Computed values

According to DFT-HSE06, CuInHfTe3 in P21/m has a calculated min. direct gap of 0.64 eV, a calculated band gap including spin-orbit coupling of 0.32 eV and a calculated min. direct gap (incl. SOC) of 0.55 eV.

According to DFT-HSE06, GaAuI₃Br in P1 has a calculated min. direct gap of 3.19 eV, a calculated band gap including spin-orbit coupling of 2.93 eV and a calculated min. direct gap (incl. SOC) of 3.11 eV.

At the DFT-HSE06 level, Bi4MnTe7 in C2/m shows a calculated min. direct gap of 1.23 eV.

At the DFT-HSE06 level, H₄OF₂ in P2₁/c shows a calculated min. direct gap of 9.76 eV and a calculated band gap including spin-orbit coupling of 9.50 eV.

At the DFT-HSE06 level, Na2EuMgSb2 in Pmc21 shows a calculated min. direct gap of 1.01 eV.

According to DFT-r2SCAN, Mo₂ScAgO₈ in P-3m1 has a calculated min. direct gap of 3.21 eV.

According to DFT-HSE06, CrPdF₆ in P-1 has a calculated min. direct gap of 2.30 eV.

According to DFT-r2SCAN, Ag₂CsF₇ in C2/c has a calculated min. direct gap of 1.52 eV.

At the DFT-HSE06 level, RuMgF₆ in R-3 shows a calculated min. direct gap of 2.57 eV.

At the r2SCAN+U level, Mn₂CaO₄ in P-1 shows a calculated min. direct gap of 2.17 eV.

According to DFT-HSE06, TiAcKO₄ in P4/nmm has a calculated min. direct gap of 4.23 eV, a calculated band gap including spin-orbit coupling of 4.02 eV and a calculated min. direct gap (incl. SOC) of 4.06 eV.

According to DFT-HSE06, CaGe₃Br₈ in R-3m has a calculated min. direct gap of 3.38 eV and a calculated band gap including spin-orbit coupling of 3.11 eV.